Formula; System; Theory; Remark; ε∞ (E ⊥ c); εzz^∞ (z ∥ c)
ZnO (wurtzite), Li content 16.7% and Sc content 16.7% of cation sites; fully relaxed, single Zn₃₂Li₈Sc₈O₄₈ SQS; r²SCAN; the same calculation in r2SCAN+rVV10 missed its lab check; 3.90; 3.95
GaN (wurtzite), Mg content 16.7% and Hf content 16.7% of cation sites; (0001) film, biaxial strain ε = -2%, one quasi-random cation arrangement in a Ga₃₂Mg₈Hf₈N₄₈ cell; PBEsol; the same calculation in r2SCAN+rVV10 missed its lab check; 6.03; 6.30
wurtzite AlN with In on 16.7% of the cation sites; (0001) film at -1% biaxial strain, one quasi-random Al40In8N48 cell; r2SCAN+rVV10; this method missed its lab check; 4.55; 4.79
wz-Al₀.₇₅Sc₀.₂₅N with a cation-site Gd concentration of 8.33%; fully relaxed, single Al₃₂Sc₁₂Gd₄N₄₈ SQS; r²SCAN; the same calculation in r2SCAN+rVV10 missed its lab check; 5.08; 5.26
wz-GaN with a cation-site In concentration of 16.7%; (0001) film, biaxial strain ε = -1%, one quasi-random cation arrangement in a Ga₄₀In₈N₄₈ cell; r2SCAN+rVV10; this method missed its lab check; 5.64; 5.90
wurtzite AlN with Mg on 16.7% of the cation sites and Ti on 16.7% of the cation sites; (0001) film at -3% biaxial strain, one quasi-random Al32Mg8Ti8N48 cell; r²SCAN; the same calculation in r2SCAN+rVV10 missed its lab check; 4.91; 5.19
wurtzite GaN with Ca on 8.33% of the cation sites and Hf on 8.33% of the cation sites; stress-free, one quasi-random Ga40Ca4Hf4N48 cell; PBEsol; the same calculation in r2SCAN+rVV10 missed its lab check; 6.15; 6.37
wz-GaN with a cation-site In concentration of 33.3%; (0001) film, biaxial strain ε = -1%, one quasi-random cation arrangement in a Ga₃₂In₁₆N₄₈ cell; r²SCAN; the same calculation in r2SCAN+rVV10 missed its lab check; 6.04; 6.32
w-AlN; (0001) growth plane, +3% biaxial strain; r2SCAN+rVV10; this method missed its lab check; 4.28; 4.42
w-GaN:(Mg,O) with Mg substituting 2.08% of cations and O substituting 2.08% of anions; fully relaxed, single Ga₄₇MgN₄₇O SQS; PBEsol; the same calculation in r2SCAN+rVV10 missed its lab check; 5.80; 5.98
AlN (wurtzite), Li content 2.08% and Si content 4.17% of cation sites; fully relaxed, single Al₄₅Si₂LiN₄₈ SQS; PBEsol; the same calculation in r2SCAN+rVV10 missed its lab check; 4.56; 4.79
titanium-doped wurtzite GaN (18.8% of the cation sites) with 6.25% compensating cation vacancies; fully relaxed, single Ga₃₆Ti₉N₄₈ SQS; LDA; the same calculation in r2SCAN+rVV10 missed its lab check; 6.18; 6.43
hafnium-doped wurtzite AlN (6.25% of the cation sites) with 2.08% compensating cation vacancies; (0001) film, biaxial strain ε = 0%, one quasi-random cation arrangement in an Al₄₄Hf₃N₄₈ cell; PBEsol; the same calculation in r2SCAN+rVV10 missed its lab check; 4.78; 5.02
scandium-doped wurtzite AlN, 33.3% of cation sites, column-ordered along the c direction; σ = 0, Al₃₂Sc₁₆N₄₈ supercell; PBEsol; the same calculation in r2SCAN+rVV10 missed its lab check; 5.42; 5.67
GaN (wurtzite), Zn content 6.25% and Mo content 2.08% of cation sites; fully relaxed, single Ga₄₄Zn₃MoN₄₈ SQS; r2SCAN+rVV10; this method missed its lab check; 5.70; 5.95
AlN (wurtzite), Mg content 25% and W content 8.33% of cation sites; fully relaxed, single Al₃₂Mg₁₂W₄N₄₈ SQS; r2SCAN+rVV10; this method missed its lab check; 4.98; 5.22